PBEsol ΔSCF on r2SCAN+rVV10 geometries predicts that a C atom (in C2H6Al; bonded to 3 H and Al; one of 2 alike) of reacted AlMe3 (split into C2H7AlO (with OH from the slab, with no bond to the surface) and CH3 (on Si)) on dimer-reconstructed Si0.5Ge0.5(100) bearing OH on Si and H on Ge in all dimers, in an alternating left-right pattern along the row (coverage 0.82 per nm²) (remark: its lab check passed, but had no case like this; one random arrangement of the alloy; other products may be lower) has a C 1s core ionization energy (relative to the vacuum level of the surface with no adsorbate, calibrated using one experimental peak) of 288.22 eV.

rev-vdW-DF2 with spin-orbit coupling gives a bilayer of MoSiGeN4 (N-Si-N-Mo-N-Ge-N from the bottom) on MoSiGeN4 (N-Ge-N-Mo-N-Si-N from the bottom) in AbBcBbA BcCaCcB stacking (sites lettered from the bottom, anions in capitals) (remark: not checked against measurements) a V_top − V_bottom (mean electrostatic potential at each layer's atoms) of 161.3 mV.

r2SCAN+SOC predicts that TaS3 [C2/m] (r2SCAN structure, axes b < c < a) (remark: without dispersion, so weakly bound layers or chains may lie too far apart) has a ρ·λ (constant-MFP model, with ρ taken as 3/Tr σ) of 69.3 ×10⁻¹⁶ Ω m².

harmonic transition-state theory on r2SCAN+rVV10//rev-vdW-DF2 gives the reaction Al(C2H5)2(EtCp)* → Al(C2H5)(EtCp)* + C2H5* on Al/Ru-terminated RuAl(110) (remark: the same calculation in rev-vdW-DF2 missed its lab check on barriers; the slab's lower magnetic state isn't used) a log10 of the reactive sticking probability at 300 °C of 0.0.

rev-vdW-DF2 gives the reaction Mo((CH3)3CN)2Cl2* → Mo((CH3)3CN)Cl2* + (CH3)3CN* on Mo(110) precovered with 9.1 CO per nm² (1.75 nm² cell) (remark: this method missed its lab check on clean surfaces' barriers; the barrier may be far too high, as the path may not begin at the reactant's lowest pose; the surface itself rearranges; the layer rearranges into a higher form than its reference, and a lower one may exist; any barrier to entering the layer is left out; only an estimate, as no saddle converged) a TS energy vs. gas-phase reactant of -0.97 eV.

RPBE//r2SCAN+rVV10 predicts that the removal of one surface atom as Rh(g) on initially bare Rh(111), after adsorbing 4.0 O per nm² (0.75 nm² cell) (remark: not checked against measurements; an upper bound; r2SCAN+rVV10's magnetism here may be an artefact) has an energy of removal at the most favourable site found, using surface ligands where any are needed of 6.23 eV.

r2SCAN+rVV10 + harmonic transition-state theory on rescaled rev-vdW-DF2 geometries and vibrations predicts that inward diffusion of H at the Cu(100) surface (the most weakly bound atom of an adsorbed layer of 15.4 H atoms/nm² (9 per cell), with the others left on the surface, from its most stable site up to 2.15 Å deep to that 2.15 to 4.3 Å deep, no tunneling) (remark: not checked against measurements; a host atom moved far off its site; metastable, as a structure with another adatom moved lies lower; the saddle leads to a state with another adatom moved) has a log₁₀[k(200 °C)/s⁻¹] of 6.0, a log₁₀[k(300 °C)/s⁻¹] of 7.2 and a log₁₀[k(400 °C)/s⁻¹] of 8.0.

HSE06 on r2SCAN geometries gives an O atom (bonded to 3 In and 1 Ga; 3.77 Å from the defect) at interstitial H (charge -1; as a hydroxyl; nearest metals Ga at 2.4 Å, In at 2.5 Å, In at 2.6 Å, Ga at 2.9 Å and In at 3.1 Å) in amorphous multicomponent oxide with In, Ga and Zn cations in a mole ratio of 3:1:1 (remark: such values missed their lab check; a learned potential made the glass; it may ionize in a larger cell; metals trap two of the electrons, and in HSE06 such forms are almost never as stable as charge +1; includes a lasting rearrangement of the glass) a C_Q(¹⁷O) of 2.45 MHz.

HSE06 hybrid DFT gives a complex of a Ti substitutional on Hf and a P substitutional on Si in HfSiO4 [No. 141] (charge -3, spin 1, about C1 symmetry, nucleus: O with 1 Si at 1.61 Å, 1 Hf at 2.06 Å and 1 Ti at 2.24 Å, 2.24 Å from the atom with the most spin) a ¹⁷O principal hyperfine coupling constant (smallest in magnitude) of -1.77 MHz, an intermediate-magnitude principal value of the ¹⁷O hyperfine tensor of -2.72 MHz, a ¹⁷O principal hyperfine coupling constant (largest in magnitude) of -4.74 MHz and a core-polarization contribution to the ¹⁷O isotropic hyperfine coupling constant of 0.32 MHz.

PBEsol on HSE06 geometries gives a Zr substitutional on Al in AlN (charge 0, spin 1/2, about Cs symmetry, nucleus: Zr with 5 N at 2.06 to 2.74 Å, part of the defect and with the most spin) (remark: hardly checked against measurements for such a metal; much of the isotropic part may be the PAW potential's error; the isotropic part is numerically unsure by about 3 MHz; the orbital term is left out, and may be large; the isotropic part lacks core polarization) a ⁹¹Zr isotropic hyperfine coupling constant of 58.6 MHz.

r2SCAN+rVV10 gives yttrium-substituted HfO2 in the ferroelectric o-phase (Pca21) with a cation doping level of 12.5%, a compensating vacancy concentration of 3.12% of O sites and sequential dopant filling of adjacent (001) cation layers (stress-free, Hf28Y4O62 cell, lowest unconstrained path found for polarization reversal in 32 formula units) (remark: not checked against measurements; a more distorted form of the stress-free polar phase is lower) a transition-state energy for polarization switching, relative to the initial polar state of 20.1 meV per formula unit.

HSE06 hybrid DFT predicts that V_Ge near the HfO2/Ge(001) interface (7.5 Å into the Ge from interface 1, the upper (001) face of Ge against HfO2, at a site bonded to 4 Ge) (remark: one site in one model; one charge is only metastable; includes a wider rearrangement of the stack; a nearby site is lower; a lower state of another sort isn't counted; this method missed its lab check) has a thermodynamic transition level ε(+1/0) relative to the Ge valence band maximum of -0.35 eV, an energy from the +1/0 defect level up to the conduction band minimum of germanium of 1.02 eV, a +1/0 CTL referenced to the VBM of amorphous HfO2 of 1.44 eV and a conduction band minimum of amorphous HfO2 minus the (+1/0) charge transition level of 4.12 eV.

RPBE//r2SCAN+rVV10 predicts that the reaction O-H* + Si2H6 → O-SiH3* + SiH4 (first ligand exchange) on hydroxylated monoclinic-phase HfO2(-111) at 2.3 terminal plus 2.3 bridging OH per nm² (1.31 nm² cell) (remark: not checked against measurements) has an adsorption energy prior to reaction (negative values indicate binding) of 0.27 eV, a ΔE from infinitely separated reactants to infinitely separated products of -0.63 eV, an overall reaction energy at the most favourable site found (isolated reactants → isolated products) of -0.36 eV, a ΔE (separated reactants → adsorbed products, before desorption) of -0.46 eV and a desorption energy of the gas-phase product of -0.17 eV.

r2SCAN+rVV10 gives Sc (single atom) / free-standing pristine 1L 1T-HfSe2 (remark: this method missed its lab check; may not be converged) a binding strength at the deepest site, measured from the isolated atom (positive if bound) of 3.95 eV, an ETS (through-sheet penetration, free atom = 0) of -1.31 eV, an energy relative to bulk Sc at its deepest site of 0.25 eV and a transition-state energy of through-layer migration, bulk scandium as reference of 2.89 eV.

r2SCAN with semicore states gives an In atom (bonded to 6 O at 2.03 to 2.30 Å) in amorphous In-Ga-O with In:Ga = 1:1 (defect-free, quenched sample 6) (remark: such values missed their lab check, which had only other elements; a learned potential made the glass) a QCC C_Q for In-115 of -260 MHz.

r2SCAN ΔSCF on r2SCAN+rVV10 geometries predicts that a C atom (bonded to 3 H and C; one of 2 alike) of intact adsorbed HNEt2 on Ru(0001), with a quarter layer of O in hcp hollows (2×2) (coverage 0.99 per nm²) (remark: not checked against measurements) has an initial-state part of the C 1s shift (relative to C bonded to 3 H and C in gaseous HNEt2, after adding the adsorbate-free surface's work function) of 1.19 eV.

harmonic transition-state theory on optB88-vdW//rev-vdW-DF2 predicts that CH3CH2CH3(ads) → CH3CH2CH2(ads) + H(ads) on the Ir(100) surface (remark: the same calculation in rev-vdW-DF2 missed its lab check on barriers) has a log10(k1/s⁻¹), forward step, T = 200 °C of 8.3, a log10(k1/s⁻¹), forward step, T = 300 °C of 8.9, a log10(k1/s⁻¹), forward step, T = 400 °C of 9.4, a lg(k_rev/s⁻¹) at 300 °C, site-normalised, unit coverages of 6.6 and a log10 of the reactive sticking probability at 300 °C of -1.9.

RPBE on rescaled r2SCAN geometries gives a single S atom inserted into amorphous TiSi (mean over cells, without zero-point energy) (remark: not checked against measurements; one hop may have a higher saddle; an unconverged hop may be higher; for H in metallic glasses such barriers are mostly above the measured ones; a learned potential made the glass) a per-atom permeation barrier with respect to gaseous triplet S2 of 0.75 eV.

r2SCAN meta-GGA gives a Zn atom (bonded to 4 O; 2.57 Å from the defect) at an O vacancy holding two H (charge +2; as one H on metal and a hydroxyl; the missing O was bonded to 4 Zn; nearest metals Zn at 1.9 Å, Zn at 1.9 Å, Zn at 2.1 Å, Zn at 3.2 Å and Zn at 3.4 Å) in amorphous In-Zn-O with In:Zn = 1:3 (remark: not checked against measurements; a learned potential made the glass; without the cell's charged background, about 0.2 eV higher per unit of positive charge; with the core hole its sign may differ) a ΔEB(Zn 1s, initial state) with respect to the pristine-film Zn average of 0.27 eV and an initial-state Zn 1s core-level shift (CLS) from the same atom's binding energy in the pristine structure of 0.76 eV.

HSE06 hybrid DFT predicts that a complex of Si on the N site and a Mg substitutional on Si in beta-Si3N4 [No. 176] (on the N site with 3 Si neighbours at a mean 1.74 Å, net spin 0 μB at charge -1 and 1 μB at charge -2, in a metastable form at charge -1) (remark: such values missed their lab check) has a relaxation energy in charge state -1, from the equilibrium geometry of charge state -2 of 1.11 eV, a Huang–Rhys S of the final charge state -1 after a vertical transition at the geometry of charge state -2 of 26, an effective phonon energy ħΩ in charge state -1, along the -1/-2 configuration coordinate of 37 meV, a relaxation energy in charge state -2, from the equilibrium geometry of charge state -1 of 1.51 eV, a Huang–Rhys S of the final charge state -2 after a vertical transition at the geometry of charge state -1 of 41 and an effective phonon energy ħΩ in charge state -2, along the -1/-2 configuration coordinate of 33 meV.

HSE06 on r2SCAN geometries predicts that a Ga atom (neighbours O at 1.83, 1.83 and 1.91 Å; nearest metal Ga at 2.68 Å; 4.28 Å from the defect) with the most spin in its sphere at an O vacancy holding one H (charge 0; as H on metal; the missing O was bonded to 4 Ga; nearest metals Ga at 1.7 Å, Ga at 2.0 Å, Ga at 2.1 Å, Ga at 2.1 Å and Ga at 3.3 Å) in amorphous In-Ga-O with In:Ga = 1:2 (remark: not checked against measurements; a learned potential made the glass; this method's Ga and In couplings were 30 to 70% too small in two measured radicals; the isotropic part lacks core polarization; this form is never the stable one in HSE06) has an isotropic component of the ⁶⁹Ga hyperfine coupling tensor of 1588 MHz, a ⁶⁹Ga principal hyperfine coupling (smallest in magnitude) of 1515 MHz, a principal value of A(⁶⁹Ga) with the second-largest magnitude of 1521 MHz and a largest-magnitude principal value of the ⁶⁹Ga hyperfine tensor of 1729 MHz.

r2SCAN meta-GGA gives interstitial O atom in the vicinity of the a-Al2O3/a-InGaZnO4 interface (1.5 Å into the amorphous InGaZnO4 from interface 2, bonded to 1 Al + 1 O at charge 0, bonded to 1 Al + 2 In at charge -2, Fermi level at the VBM of amorphous InGaZnO4, against O2 molecules) (remark: one site in one model; not converged with the cell's size; not checked against measurements) a ΔEf, charge state -1 of 1.64 eV.

ωB97M-V/C-PCM//B3LYP-D4 predicts that the aqueous cleavage of the Si-Cl bond of Si(SiH3)3-Cl (a cluster model of silicon after a halogen's etch) by HO2⁻ (keeping its O-O bond) (3 further explicit waters, etchant at 1 mol/L, associative path) (remark: this method missed its lab check) has a free energy of the adduct intermediate relative to the isolated reactants at 25 °C of -73.9 kJ mol⁻¹.

HSE06 on r2SCAN geometries gives a Ga atom (bonded to 5 O; 2.35 Å from the defect) at interstitial H (charge -1; as H on metal; nearest metals Ga at 1.6 Å, Ga at 2.3 Å, Ga at 2.4 Å, Ga at 2.8 Å and Ga at 3.0 Å) in amorphous In-Ga oxide (In:Ga = 1:5) (remark: such values missed their lab check; a learned potential made the glass; usually not the lowest form at this charge) a ⁷¹Ga NMR quadrupolar coupling parameter C_Q of 15.8 MHz.

LC-ωPBE gives a-Al2O3/a-SiO2 interface with a nearby oxygen vacancy (6.1 Å into the amorphous SiO2 from interface 1, total charge 0, reaction: among the atoms of Si-Si + a free H atom, a step that forms Si-H) (remark: one path at one site in one model; not checked against measurements) an E_init relative to the isolated neutral site and a free H atom of 0.03 eV and a final-state total energy relative to the neutral site and atomic H in vacuum of -3.48 eV.

transition-state theory on r2SCAN+rVV10 predicts that an isolated Zr adatom at a close-packed step edge of Pt(100) (remark: this method missed its lab check on barriers; the adatom is metastable, as it's lower once it enters or rearranges the surface; the program warned about an electronic state) has a single-path rate of adatom descent at the step via the hopping mechanism at 25 °C of 6e-18 s⁻¹, a single-path rate of adatom descent at the step via the hopping mechanism at 100 °C of 5.5e-12 s⁻¹, a single-path rate of adatom descent at the step via the hopping mechanism at 250 °C of 3.4e-05 s⁻¹ and a single-path rate of adatom descent at the step via the hopping mechanism at 400 °C of 0.20 s⁻¹.

r2SCAN meta-GGA gives Cr replacing Os at the I2 fault, (0001) plane, in Os [No. 194] (remark: this method missed its lab check; the guest's magnetic state differs between sites) a change in fault energy per 1% of sites, estimated for a dilute random solid solution of -8.3 mJ/m².

r2SCAN meta-GGA predicts that La diffusing by the vacancy mechanism in CuAl2 [No. 140] (on Al's site, paired with a vacancy of Al) has a local magnetic moment on La in the most stable configuration of 0 μB, a relaxation volume Ω_rel of the lowest-energy state of 8.6 Å³, a shortest La–Al interatomic distance in the most stable configuration of 2.98 angstrom and a shortest La–Cu interatomic distance in the most stable configuration of 3.21 angstrom.

DFT (PBEsol) gives wurtzite AlN with Mg and Hf substituting for 12.5% and 12.5% of all cations, respectively, and confined to every second (0001) plane (stress-free, Al36Mg6Hf6N48 cell, lowest unconstrained path found for polarization reversal in 48 formula units) (remark: not checked against measurements) a transition-state energy for polarization switching, relative to the initial polar state of 73.8 meV per formula unit.

PBEsol ΔSCF on r2SCAN+rVV10 geometries gives an O atom (in C2H5O; bonded to C, and to 2 In of the surface) of the adsorbed product of the step OH* + EtOH → OEt* + H2O on hydroxylated bixbyite In2O3(111), with 3.4 bridging OH per nm² (coverage 0.56 per nm²) (remark: the product may have lower forms) an O 1s core ionization energy (relative to the vacuum level of the surface with no adsorbate, calibrated using one experimental peak) of 535.09 eV and an EB(O 1s) − EB(substrate O 1s) of 1.03 eV.

HSE06 on r2SCAN geometries gives an O atom (bonded to 1 In and 3 Zn; 3.98 Å from the defect) at an O vacancy holding one H (charge +1; as H on metal; the missing O was bonded to 2 In and 1 Zn; nearest metals Zn at 2.0 Å, In at 2.1 Å, In at 2.5 Å, Zn at 2.8 Å and Zn at 3.2 Å) in amorphous In-Zn-O with In:Zn = 1:5 (remark: such values missed their lab check; a learned potential made the glass) a C_Q(¹⁷O) of -3.82 MHz.

r2SCAN meta-GGA predicts that (Sr, Ta)-codoped t-Hf0.5Zr0.5O2 (P42/nmc) with dopants on 6.25% and 12.5% of cation sites, respectively (stress-free, one quasi-random Hf13Zr13Ta4Sr2O64 cell) (remark: the same calculation in r2SCAN+rVV10 missed its lab check; the tetragonal cell is distorted, and is tetragonal only on average) has a tr(ε^S)/3 (static, relative) of 31.1, a lowest principal clamped static permittivity ε^S of 26.9, an intermediate principal static κ at fixed strain of 31.6 and a highest principal static k value at fixed strain of 34.7.